Computed values

With DFT-r2SCAN, we obtain for interstitial S in TiAl3 in I4/mmm (most stable site, S next to 2 Ti and 4 Al) a minimum S-Ti distance of 2.18 Å, a minimum S-Al distance of 2.24 Å and a S offset from the nearest ideal Ti position of 1.91 Å.